Q: What does DFT (r2SCAN) give for RbNaPb2P2 (space group P3m1)?
A: The hole conductivity effective mass (directional harmonic mean) is 0.471 m₀.

Q: What does DFT-PBEsol give for MgZn5S3Te3 (space group P3m1) (+0.75% uniaxial strain parallel to [11-20])?
A: The hole conductivity effective mass (directional harmonic mean) is 0.251 m₀, the energy relative to the unstrained structure is 0.242 meV atom⁻¹ and the uniaxial stress (+ tensile, − compressive) is 0.504 GPa.

Task: estimate the vdW-DF-cx result for Ag2CuInS4 (space group Ama2) (remark: doubtful: it includes the strain energy of another functional's geometry).
Answer: formation energy from the elements -0.27 eV per atom

Q: What does DFT (r2SCAN) give for TiPtSi (space group P63mc)?
A: The B_0 is 175 GPa.

Q: What does GW (G0W0@HSE06) give for InSc2Al4N7 (space group R3m)?
A: The computed smallest valence-to-conduction band gap at the same k-point is 3.019 eV.

Task: estimate the GW (G0W0@PBE) result for Na2CO3 (space group P63/mmc) (-1.5% biaxial strain in the (0001) plane).
Answer: computed electronic band gap 5.92 eV

Q: What does hybrid DFT (HSE06) give for gamma-magnesium dihydride (space group Pbcn) (+1.6% uniaxial strain parallel to [010])?
A: The computed smallest valence-to-conduction band gap at the same k-point is 5.017 eV, the hole conductivity effective mass (directional harmonic mean) is 1.134 m₀, the energy relative to the unstrained structure is 0.542 meV atom⁻¹ and the uniaxial stress (+ tensile, − compressive) is 1.205 GPa.

Task: estimate the MN12-SX result for Na6CrFeSi2C2O14 (space group Pm) (applied [010]–[100] shear of +0.75%) (remark: not the ground state).
Answer: computed electronic band gap 4.21 eV

Q: What does DFT-PBEsol give for BeZn2Se2Te (space group P3m1)?
A: The cell volume per atom is 22.3 Å³/atom.

Q: What does DFT (r2SCAN) give for IrNiSi (space group P4/nmm) (at p = 1.5 GPa)?
A: The a is 3.503 angstrom, the cell parameter along the c axis is 5.972 angstrom, the density is 12.64 g cm⁻³, the average nearest-neighbour interatomic distance is 2.326 angstrom, the minimum distance from Ni to its nearest neighbors is 2.317 angstrom and the first-shell Ni bond distance (max.) is 2.743 angstrom.

Task: estimate the r2SCAN+rVV10 result for K2AsGeH (space group P21/m) (cell parameters taken from Rb2AsGeH).
Answer: average nearest-neighbour interatomic distance 2.276 angstrom and avg. 1NN shell distance (K site) 2.737 angstrom

Task: estimate the DFT-PBEsol result for Ag7Co2Sn2Sb (space group P-3m1) (at p = 12 GPa).
Answer: a 4.435 angstrom, cell parameter along the c axis 10.95 angstrom, density 10.97 g cm⁻³, average nearest-neighbour interatomic distance 2.676 angstrom and Co-site bond length averaged over the 8 nearest neighbours 2.700 angstrom

Q: What does PBE0 give for AuSbO2 (space group C2/m)?
A: The computed electronic band gap is 3.11 eV.

Q: What does optPBE-vdW give for GdPd2Si2 (space group I4/mmm) (-3% uniaxial strain along [001])?
A: The magnetic moment is 1.41 μB/atom.

Task: estimate the hybrid DFT (HSE06) result for SrAsH (space group R3m) ((0001) in-plane biaxial strain of +1.5%, no out-of-plane cell relaxation).
Answer: strong-absorption edge at α = 10 × 10⁴ cm⁻¹ 2.605 eV, R(589 nm) 22.14 %, index of refraction at 589 nm 2.778, extinction coefficient at 589 nm 0.001, index of refraction at 193 nm 2.243 and extinction coefficient at 193 nm 1.588

Q: What does DFT-PBEsol give for Sr2SbI (space group R-3m)?
A: The B_0 is 24 GPa.